First-principles data

| crystal | space group | system | method | energy in RPBE above the mixture of its competing phases [meV per atom] |
|---|---|---|---|---|
| rhombohedral HfTaC2 | R-3m | compare: mixture | RPBE against the same mixture relaxed again | -13 |